DFT results

Calculations on an Al-site vacancy next to a H interstitial defect in theta-aluminium oxide (#12) (S = 1/2 center of charge -1 and roughly Cs symmetry, on the Al site coordinated by 4 O at 1.77 Å on average) with PBEsol on HSE06 geometries yield a net spin on all the Al atoms of -0.01 electrons, a net spin on all the H atoms of 0.00 electrons and a net spin on all the O atoms of 1.01 electrons. With PBEsol on HSE06 geometries, we obtain for a B-on-Al substitution next to a N-site vacancy in wurtzite aluminium nitride (+2 charge state, S = 1/2, symmetry close to Cs) a net spin on all the Al atoms of 0.67 electrons, a net spin on all the B atoms of 0.04 electrons and a net spin on all the N atoms of 0.29 electrons.